Simulation summary

An O atom (neighbours Ga at 1.96 Å (which has 5 O), In at 2.07 Å (5 O), In at 2.08 Å (4 O); 3.39 Å from the defect) at an O vacancy (charge +1; the missing O was bonded to 2 In and 1 Ga; nearest metals In at 1.9 Å, In at 2.0 Å, Ga at 2.1 Å, Ga at 2.9 Å and In at 3.5 Å) in amorphous InGaZnO4 of low density (5.24 g/cm³) was studied in HSE06 on r2SCAN geometries (remark: not checked against measurements; a learned potential made the glass; this form is never the stable one in HSE06), where its contact hyperfine parameter for O-17 equals -65.4 MHz, its ¹⁷O hyperfine tensor eigenvalue closest to zero equals -54.0 MHz, its ¹⁷O hyperfine coupling Ayy (intermediate-magnitude principal value) equals -54.4 MHz and its ¹⁷O hyperfine principal value (largest in magnitude) equals -87.8 MHz.